hydroxylated (1̄11) face of monoclinic-phase HfO₂ with singly coordinated OH at 2.3 nm⁻² and bridging OH at 2.3 nm⁻², band of the O-H stretch of OH bonded to two Hf (one mode per cell) at the reacting site after the step O-H* + HfCl4 → O-HfCl3* + HCl, simulation cell of 1.3 nm² by rev-vdW-DF2 (remark: such values missed their lab check in r2SCAN+rVV10; the product may have lower forms) → harmonic frequency 3654 cm⁻¹
low-cristobalite SiO₂(101) (single-silanol coverage: 4.9 nm⁻²), band of the bend of OH bonded to Si (mixed with the motion of the slab's own bonds; the higher in wavenumber of 2 such; 2 modes per cell) at the reacting site before the step O-H* + SiMe3Cl → O-SiMe2Cl* + CH4, simulation cell of 1.6 nm² by r²SCAN+rVV10 (remark: such values missed their lab check in r2SCAN+rVV10) → intensity-weighted centroid of the harmonic frequencies 980 cm⁻¹